{"compound": "amorphous InGaZnO4 of low density (5.24 g/cm³)", "system": "O atom (neighbours Zn at 1.83 Å (which has 3 O), Zn at 1.86 Å (4 O), Zn at 1.91 Å (4 O); 2.89 Å from the defect) at an O vacancy (charge +2; the missing O was bonded to 1 In, 1 Ga and 1 Zn; nearest metals Zn at 2.2 Å, Ga at 3.0 Å, Zn at 3.4 Å, In at 3.4 Å and Zn at 3.4 Å), 1 eV broadening, energy scale calibrated to ZnO's measured peak", "method": "r²SCAN with half a core hole", "remark": "such values missed their lab check; a learned potential made the glass; the structure isn't a minimum in HSE06; includes a lasting rearrangement of the glass", "O K-edge absorption onset at a cross section of 0.25 Mb [eV]": 531.66, "normalized first moment of the O K-edge XAS spectrum over 528–548 eV [eV]": 538.96, "oxygen K-edge absorption peak energy (1st of 2 peaks) [eV]": 536.5, "O K-edge photoabsorption peak location (no. 2 of 2) [eV]": 543.4}